When Ga2CS [R3m] (-2% [0001] uniaxial strain) is calculated with DFT-PBE (remark: doubtful), the direction-averaged optical dielectric constant is 8.328 and the directionally averaged long-wavelength refractive index is 2.886.

When Al3YN4 [Cmmm] (biaxial ε_∥ = +3%, (001) plane) is calculated with DFT-PBE, the direction-averaged optical dielectric constant is 7.245.